Relaxed structures from a DFT study of V on B's site at the perfect screw dislocation in BN (F-43m)

They can include metastable forms and reference structures, such as a clean host or a free molecule. Learned potentials proposed many of the starting structures, and made any amorphous part.

The defect in the dipole's cell (B287N288V, charge -1, net moment 1 μB), relaxed in r2SCAN:
576
Lattice="13.5706 -12.5353 1.2763 13.1723 12.5353 -1.2763 0 0 10.2107" pbc="T T T"
B 9.378 6.5 -0.491
N 9.381 8.047 -0.478
N 10.88 3.886 -0.359
N 16.787 6.029 -0.355
B 18.266 6.56 -0.429
N 15.319 3.928 -0.276
B 12.358 4.417 -0.315
B 16.791 4.466 -0.327
N 12.352 5.978 -0.339
B 13.827 6.517 -0.311
N 13.822 8.079 -0.284
B 10.864 8.572 -0.348
B 15.29 8.62 -0.276
N 10.871 10.118 -0.257
N 13.873 1.821 -0.161
B 15.332 2.362 -0.195
N 15.273 10.187 -0.196
B 12.317 10.673 -0.168
B 9.506 0.197 0.008
B 25.039 0.199 0.044
B 2.742 0.283 0.029
B 13.91 0.252 -0.025
N 8.152 -0.381 0.246
B 7.049 0.391 0.245
N 2.706 1.851 0.175
N 11.044 -2.398 0.252
B 4.156 2.399 0.254
N 4.158 3.952 0.34
N 19.859 -2.42 0.407
N 9.572 -4.478 0.461
B 19.909 -3.943 0.481
B 8.084 -1.854 0.484
N 7.13 1.868 0.505
N 21.995 3.928 0.539
B 5.637 4.477 0.453
B 21.311 -1.93 0.585
N 21.179 -0.52 0.612
B 21.973 2.366 0.571
B 7.134 6.538 0.59
B 6.576 -3.893 0.771
N 6.574 -2.33 0.819
N 20.459 1.904 0.803
B 8.65 2.334 0.788
N 8.642 3.895 0.758
B 19.008 4.49 0.824
N 10.126 5.97 0.834
N 19.011 6.042 0.801
N 5.09 -4.413 0.869
N 17.531 3.955 0.937
B 10.131 4.412 0.858
B 11.609 6.496 0.915
B 16.045 6.543 0.943
N 11.61 8.049 0.944
B 17.535 2.391 1.027
N 13.105 3.902 0.994
B 14.577 4.441 0.991
N 14.57 6.005 0.965
N 16.038 8.108 0.968
B 13.078 8.593 1.004
B 3.555 -1.806 1.087
N 11.66 1.798 1.075
N 16.073 1.848 1.103
B 13.121 2.337 1.075
N 13.071 10.156 1.088
B 14.52 10.704 1.125
B 16.096 0.278 1.242
N 10.288 -0.317 1.341
N 14.655 -0.266 1.29
N 25.862 -0.298 1.257
N 3.502 -0.233 1.257
N 18.93 -0.243 1.276
B 11.715 0.225 1.261
B 0.549 0.251 1.299
B 4.923 0.326 1.335
B 20.292 0.387 1.31
B 14.698 -1.833 1.423
N 11.829 -10.75 1.513
B 13.297 -10.207 1.497
B 13.26 -3.937 1.549
N 13.244 -2.374 1.465
N 17.655 -2.347 1.53
B 10.297 -1.875 1.526
B 19.104 -1.806 1.532
N 4.907 1.881 1.526
N 13.292 -8.634 1.569
B 14.761 -8.096 1.567
N 14.757 -6.532 1.589
B 11.796 -6.031 1.641
B 16.229 -5.997 1.608
N 11.793 -4.471 1.608
N 16.218 -4.437 1.58
B 17.69 -3.909 1.615
V 22.419 0.068 1.613
B 10.319 -8.115 1.712
N 10.317 -6.553 1.722
N 19.21 -6.51 1.748
N 8.836 -2.412 1.705
B 6.366 2.414 1.706
N 20.703 -4.442 1.848
B 8.828 -3.943 1.78
N 22.746 1.963 1.755
N 6.388 3.948 1.778
B 7.886 4.443 1.944
B 21.248 4.474 1.907
N 7.887 5.996 1.936
B 7.328 -5.987 1.96
N 7.33 -4.432 1.965
B 22.211 -3.932 2.016
N 22.24 -2.384 2.088
B 19.75 2.457 2.126
N 19.75 3.99 2.059
B 9.378 6.505 2.059
B 18.267 6.562 2.126
N 9.384 8.055 2.076
B 4.34 -3.894 2.204
N 9.428 1.781 2.224
N 10.881 3.886 2.194
B 12.359 4.417 2.238
B 16.792 4.468 2.226
N 12.353 5.978 2.214
N 16.788 6.031 2.198
B 13.828 6.516 2.242
B 10.872 8.563 2.215
N 4.322 -2.323 2.284
B 23.744 -1.896 2.321
B 5.789 -1.79 2.252
N 18.272 1.883 2.304
B 10.897 2.317 2.276
N 15.32 3.929 2.278
N 13.823 8.079 2.27
B 15.291 8.62 2.278
N 10.889 10.099 2.318
N 13.873 1.821 2.393
B 15.333 2.363 2.359
N 15.276 10.187 2.359
B 12.335 10.671 2.398
N 1.313 -0.263 2.536
N 5.699 -0.201 2.535
B 13.911 0.253 2.531
B 18.247 0.298 2.495
N 12.47 -0.29 2.58
N 16.823 -0.24 2.571
B 9.506 0.198 2.561
B 25.161 0.225 2.605
B 2.746 0.285 2.581
N 14.073 -10.713 2.722
N 15.449 -2.352 2.743
B 12.498 -1.855 2.72
B 16.903 -1.809 2.732
N 23.846 -0.379 2.656
N 2.71 1.853 2.726
B 15.525 -10.168 2.751
N 15.515 -8.604 2.831
N 14.007 -4.451 2.836
B 15.474 -3.915 2.825
N 11.045 -2.395 2.806
N 8.152 -0.38 2.799
B 7.049 0.392 2.797
B 4.159 2.401 2.805
B 11.07 -10.197 2.884
N 11.081 -8.622 2.933
B 12.549 -8.106 2.879
B 16.983 -8.064 2.88
N 12.545 -6.543 2.896
N 16.982 -6.506 2.905
B 14.015 -6.012 2.866
N 18.459 -4.417 2.947
B 11.049 -3.95 2.896
N 4.161 3.955 2.892
B 9.573 -6.019 3.044
B 18.464 -5.977 2.975
N 9.574 -4.473 3.015
B 19.953 -3.886 3.037
N 19.957 -2.324 2.972
B 8.084 -1.853 3.037
B 5.638 4.48 3.005
B 20.464 0.448 3.145
N 7.13 1.869 3.056
B 22.022 2.423 3.096
N 22.006 3.967 3.121
B 7.133 6.542 3.14
N 8.08 -6.513 3.174
B 6.576 -3.891 3.325
B 21.494 -1.841 3.295
N 20.516 1.958 3.344
B 8.65 2.335 3.34
N 8.641 3.895 3.309
N 5.09 -4.412 3.423
N 6.574 -2.328 3.372
B 10.131 4.412 3.41
B 19.012 4.491 3.382
N 10.126 5.97 3.386
N 19.012 6.045 3.36
N 21.638 -0.349 3.472
N 13.105 3.902 3.547
N 17.533 3.958 3.492
B 14.577 4.441 3.544
N 14.571 6.005 3.518
B 11.61 6.493 3.47
B 16.045 6.543 3.497
N 11.612 8.044 3.501
N 16.039 8.108 3.522
B 3.557 -1.805 3.641
N 11.661 1.798 3.628
B 13.122 2.337 3.628
B 17.54 2.396 3.572
B 13.08 8.59 3.559
N 13.075 10.152 3.646
N 16.077 1.851 3.658
B 14.524 10.702 3.683
N 14.658 -0.263 3.849
N 25.909 -0.29 3.836
N 3.504 -0.233 3.811
N 19.08 -0.195 3.78
B 11.716 0.226 3.815
B 16.1 0.282 3.801
N 10.289 -0.316 3.894
B 22.942 0.214 3.914
B 0.576 0.255 3.869
B 4.925 0.326 3.888
B 13.321 -10.189 4.046
N 13.247 -2.372 4.019
B 14.702 -1.83 3.978
N 11.873 -10.726 4.06
N 13.305 -8.621 4.121
B 14.77 -8.087 4.119
N 14.764 -6.524 4.142
N 16.231 -4.425 4.131
B 13.263 -3.933 4.102
N 17.689 -2.321 4.075
B 10.297 -1.874 4.08
B 19.163 -1.754 4.071
N 4.908 1.882 4.079
B 11.8 -6.024 4.195
B 16.237 -5.987 4.16
N 11.796 -4.467 4.162
B 17.71 -3.888 4.164
N 22.807 1.811 4.212
B 10.326 -8.093 4.27
N 10.324 -6.54 4.277
N 19.213 -6.505 4.3
B 8.828 -3.941 4.335
N 8.836 -2.411 4.259
B 6.366 2.414 4.258
N 6.388 3.948 4.33
N 20.707 -4.439 4.402
B 7.328 -5.982 4.518
N 7.33 -4.429 4.52
B 7.885 4.442 4.496
B 21.255 4.47 4.457
N 7.886 5.995 4.487
B 22.207 -3.944 4.579
N 22.224 -2.411 4.643
N 19.76 3.968 4.616
B 9.379 6.501 4.612
N 9.382 8.047 4.629
B 19.769 2.414 4.659
N 10.88 3.885 4.746
B 18.268 6.561 4.681
B 4.341 -3.894 4.758
N 4.323 -2.323 4.839
B 5.789 -1.789 4.807
N 9.427 1.78 4.777
N 18.291 1.882 4.847
B 10.896 2.317 4.828
N 15.32 3.93 4.831
B 12.358 4.416 4.791
B 16.793 4.468 4.778
N 12.353 5.975 4.768
N 16.788 6.03 4.752
B 13.828 6.515 4.795
N 13.823 8.077 4.824
B 10.863 8.57 4.76
B 15.291 8.619 4.832
B 23.695 -1.886 4.859
N 13.874 1.823 4.946
B 15.335 2.365 4.91
N 10.865 10.122 4.851
N 15.276 10.185 4.914
B 12.318 10.673 4.943
B 18.326 0.327 4.998
N 1.324 -0.263 5.098
N 12.471 -0.289 5.133
N 23.704 -0.317 5.093
N 5.699 -0.202 5.089
N 16.875 -0.233 5.109
B 9.506 0.198 5.114
B 25.123 0.227 5.146
B 2.752 0.285 5.14
B 13.913 0.254 5.084
N 14.086 -10.707 5.277
B 15.532 -10.164 5.305
N 15.463 -2.345 5.293
B 12.5 -1.854 5.273
B 16.928 -1.8 5.277
B 7.048 0.392 5.35
N 2.713 1.853 5.281
B 11.102 -10.206 5.414
N 15.52 -8.6 5.384
B 12.554 -8.108 5.431
B 16.985 -8.062 5.433
N 12.547 -6.543 5.449
B 14.019 -6.01 5.418
N 14.012 -4.448 5.388
B 11.05 -3.95 5.45
B 15.482 -3.909 5.375
N 11.045 -2.395 5.359
N 8.152 -0.38 5.352
B 4.16 2.4 5.359
N 4.16 3.954 5.445
N 11.083 -8.633 5.482
N 16.984 -6.504 5.458
B 18.464 -5.975 5.527
N 18.461 -4.416 5.5
N 19.953 -2.333 5.535
B 9.573 -6.019 5.6
N 9.574 -4.472 5.569
B 19.95 -3.89 5.589
B 8.084 -1.853 5.591
N 7.129 1.868 5.609
B 22.029 2.335 5.616
N 22.011 3.909 5.646
B 5.637 4.478 5.558
N 8.08 -6.513 5.734
B 7.131 6.535 5.693
B 21.46 -1.852 5.848
B 6.576 -3.891 5.88
N 6.573 -2.328 5.926
N 20.509 1.872 5.886
B 8.649 2.334 5.893
N 8.641 3.893 5.861
B 19.016 4.478 5.929
N 10.125 5.965 5.938
N 19.013 6.036 5.912
N 5.09 -4.412 5.978
N 17.536 3.952 6.043
B 10.131 4.41 5.962
B 11.607 6.493 6.019
B 16.045 6.542 6.05
N 11.606 8.048 6.047
N 21.535 -0.38 6.053
B 20.426 0.392 6.088
B 17.544 2.391 6.122
N 13.105 3.902 6.1
B 14.577 4.44 6.096
N 14.57 6.004 6.071
N 16.038 8.106 6.075
B 13.074 8.591 6.109
B 3.557 -1.806 6.196
N 11.66 1.798 6.18
N 16.083 1.849 6.207
B 13.122 2.337 6.181
N 13.063 10.153 6.194
B 14.515 10.702 6.234
B 16.121 0.283 6.343
N 10.288 -0.316 6.447
N 14.67 -0.263 6.396
N 25.87 -0.295 6.37
N 3.505 -0.234 6.367
N 19.079 -0.209 6.377
B 11.715 0.226 6.368
B 22.89 0.19 6.382
B 0.557 0.253 6.415
B 4.924 0.325 6.443
B 14.707 -1.829 6.527
N 11.875 -10.732 6.606
B 13.325 -10.193 6.597
N 13.25 -2.372 6.57
N 17.689 -2.326 6.631
B 10.297 -1.875 6.632
B 19.163 -1.79 6.65
N 4.907 1.88 6.633
N 13.305 -8.625 6.673
B 14.77 -8.088 6.672
N 14.764 -6.525 6.694
B 11.798 -6.03 6.747
B 16.237 -5.989 6.712
N 11.795 -4.471 6.714
N 16.23 -4.427 6.684
B 13.264 -3.935 6.653
B 17.707 -3.894 6.716
N 22.802 1.777 6.738
B 10.326 -8.117 6.816
N 10.32 -6.554 6.828
N 8.836 -2.412 6.812
B 6.365 2.412 6.811
N 19.211 -6.509 6.852
B 8.828 -3.943 6.888
N 6.386 3.944 6.883
N 20.702 -4.449 6.955
B 7.884 4.438 7.048
B 21.257 4.439 7.001
N 7.883 5.986 7.039
B 7.33 -5.989 7.069
N 7.329 -4.432 7.075
B 22.201 -3.955 7.13
N 22.212 -2.426 7.185
B 19.748 2.404 7.232
N 19.761 3.948 7.163
B 9.377 6.493 7.163
B 18.267 6.557 7.231
N 9.377 8.033 7.177
B 4.34 -3.895 7.311
N 9.427 1.78 7.33
N 10.88 3.885 7.299
B 12.357 4.417 7.343
B 16.792 4.465 7.33
N 12.351 5.978 7.319
N 16.788 6.028 7.304
B 13.826 6.516 7.347
B 10.857 8.566 7.307
N 4.322 -2.324 7.392
B 23.678 -1.888 7.399
B 5.789 -1.79 7.36
N 18.283 1.873 7.406
B 10.896 2.317 7.381
N 15.32 3.928 7.382
N 13.821 8.078 7.374
B 15.289 8.619 7.383
N 10.852 10.108 7.394
N 13.874 1.821 7.496
B 15.334 2.362 7.462
N 15.272 10.186 7.464
B 12.303 10.671 7.493
N 1.307 -0.266 7.647
N 23.672 -0.334 7.588
N 5.699 -0.202 7.643
B 13.915 0.253 7.633
B 18.302 0.315 7.586
N 12.472 -0.29 7.683
N 16.867 -0.239 7.665
B 9.505 0.197 7.666
B 25.092 0.215 7.686
B 2.742 0.283 7.691
N 14.079 -10.712 7.829
N 15.457 -2.349 7.844
B 12.499 -1.856 7.823
B 16.918 -1.809 7.83
N 2.706 1.85 7.835
B 15.528 -10.169 7.859
N 15.516 -8.605 7.937
N 14.008 -4.452 7.94
B 15.477 -3.914 7.927
N 11.045 -2.397 7.911
N 8.152 -0.381 7.905
B 7.048 0.391 7.903
B 4.156 2.397 7.913
B 11.093 -10.222 7.96
N 11.077 -8.646 8.033
B 12.549 -8.115 7.983
B 16.982 -8.066 7.986
N 12.543 -6.55 8.001
N 16.98 -6.509 8.011
B 14.015 -6.015 7.97
B 11.048 -3.954 8.001
N 4.156 3.949 7.998
B 9.571 -6.031 8.15
B 18.459 -5.984 8.08
N 9.573 -4.479 8.121
N 18.453 -4.426 8.053
B 19.941 -3.907 8.142
N 19.935 -2.346 8.083
B 8.084 -1.854 8.143
B 5.634 4.472 8.11
N 7.129 1.867 8.163
B 22.014 2.322 8.186
N 22.008 3.895 8.197
B 7.125 6.524 8.244
N 8.082 -6.533 8.279
B 6.576 -3.893 8.431
B 21.447 -1.868 8.377
B 8.649 2.334 8.446
N 8.641 3.893 8.415
N 5.09 -4.415 8.529
N 6.573 -2.329 8.479
N 20.498 1.86 8.453
B 10.131 4.411 8.516
B 19.011 4.476 8.483
N 10.125 5.968 8.492
N 19.012 6.034 8.46
N 21.526 -0.391 8.589
N 17.532 3.95 8.594
B 14.576 4.44 8.648
N 14.57 6.004 8.623
B 11.607 6.496 8.572
B 16.044 6.541 8.601
N 11.606 8.05 8.6
N 16.038 8.107 8.626
B 3.555 -1.807 8.746
B 20.413 0.377 8.696
N 11.66 1.798 8.732
B 13.122 2.337 8.732
B 17.535 2.388 8.683
N 13.105 3.902 8.652
B 13.074 8.593 8.66
N 13.064 10.155 8.743
N 16.076 1.847 8.759
B 14.515 10.702 8.782
N 14.661 -0.265 8.945
N 25.847 -0.302 8.916
N 3.501 -0.234 8.918
N 19.062 -0.223 8.945
B 11.715 0.225 8.919
B 22.878 0.166 8.933
B 16.106 0.278 8.898
N 10.288 -0.317 8.998
B 0.537 0.248 8.965
B 4.923 0.325 8.995
N 13.246 -2.375 9.122
B 14.7 -1.833 9.078
N 11.859 -10.744 9.157
B 13.311 -10.201 9.151
N 13.297 -8.632 9.226
B 14.763 -8.094 9.225
N 14.758 -6.531 9.247
N 16.221 -4.435 9.236
B 13.26 -3.938 9.206
N 17.668 -2.337 9.181
B 10.297 -1.876 9.184
B 19.133 -1.814 9.202
N 4.906 1.88 9.185
B 11.795 -6.035 9.299
B 16.23 -5.996 9.265
N 11.792 -4.474 9.266
B 17.694 -3.907 9.269
N 22.793 1.765 9.303
B 10.321 -8.127 9.369
N 10.317 -6.561 9.38
N 19.205 -6.518 9.405
B 8.827 -3.946 9.438
N 8.836 -2.414 9.364
B 6.365 2.412 9.365
N 6.387 3.945 9.436
N 20.689 -4.47 9.505
B 7.328 -5.994 9.617
N 7.329 -4.436 9.623
B 7.885 4.44 9.603
B 21.245 4.45 9.554
N 7.885 5.991 9.595
B 22.191 -3.977 9.672
N 22.182 -2.468 9.711
N 19.751 3.958 9.712
B 19.733 2.408 9.801
B 4.34 -3.895 9.862
N 4.322 -2.324 9.943
B 23.665 -1.897 9.944
B 5.789 -1.791 9.911
N 9.427 1.78 9.882
B 10.897 2.317 9.934
N 18.268 1.871 9.96
N 23.646 -0.396 10.109
N 1.306 -0.265 10.194
N 12.469 -0.291 10.236
N 5.698 -0.202 10.194
N 16.838 -0.243 10.211
B 18.279 0.297 10.153
N 14.065 -10.718 10.384
B 15.519 -10.172 10.412
N 15.448 -2.354 10.397
B 12.497 -1.857 10.376
B 16.9 -1.813 10.382
B 11.074 -10.231 10.522
N 15.51 -8.609 10.49
B 12.542 -8.12 10.537
B 16.977 -8.071 10.539
B 14.011 -6.018 10.524
N 14.004 -4.455 10.493
B 15.471 -3.919 10.481
N 11.069 -8.65 10.588
N 12.54 -6.552 10.554
N 16.973 -6.518 10.563
B 18.45 -5.995 10.633
N 18.434 -4.45 10.606
B 11.048 -3.954 10.554
B 9.57 -6.029 10.701
N 8.079 -6.527 10.827
